Simulation summary

[r2SCAN+rVV10] amorphous SiO2 surface bearing 4.1 OH groups per nm², reaction O-[C3H9Si]* + Hf(OtBu)4 → O-Hf(OtBu)3* + [C3H9Si]OtBu (Hf(OtBu)4 = tetrakis(tert-butoxo)hafnium) at a full inhibitor layer of (dimethylamino)trimethylsilane (bound by SiMe3(NMe2) + H* → SiC3H9* + C2H7N; 2.8 per nm²), less one molecule per cell,, slab cell with a surface area of 1.45 nm² (remark: one patch of a glass that a learned potential made; the slab has a lower form): Bader charge of the reacting Si atom at the transition state = 3.04 e, Bader charge of the reacting Hf atom at the transition state = 2.65 e